Formula & System & Method & Remark & Lower limit of log10 of the uptake rate on Mo(110) over that on SiO2 (250 °C) & Lower limit of log10 of the uptake rate on Mo(110) over that on SiO2 (350 °C) & Upper limit of log10 of the uptake rate on Mo(110) over that on SiO2 (250 °C) & Upper limit of log10 of the uptake rate on Mo(110) over that on SiO2 (350 °C) \\
\hline
bare Mo(110) versus amorphous SiO2 with 4.1 OH per nm² & initial uptake of triethylaluminium after the inhibitor aniline (100 Pa; a layer with a one-molecule gap in each cell wherever it stays), precursor at 10 Pa & transition-state theory on optB88-vdW//r2SCAN+rVV10 (no better than guessing on published processes) & r2SCAN+rVV10 missed its lab check on sticking probabilities; first steps on ideal surfaces, not a film's selectivity; one patch of a glass that a learned potential made; the limits are for a further step that takes 1 s or no time; the slab has a lower form; this approach missed its lab check on selectivity; uptake on Mo(110) may be too high & -2.5 & -5.2 & 0.0 & 0.0 \\